formula; system; theory; remark; core-level N 1s binding-energy shift (relative to N bonded to 3 Si in gaseous SiH3(NSi2H6), after adding the adsorbate-free surface's work function) [eV]
bare TiN(100); "N atom (in H9NSi3; bonded to 3 Si, and to Ti of the surface) of reacted trisilylamine (rearranged), coverage 0.86 per nm²"; RPBE ΔSCF on r2SCAN+rVV10 geometries; "not checked against measurements; other products may be lower"; -3.05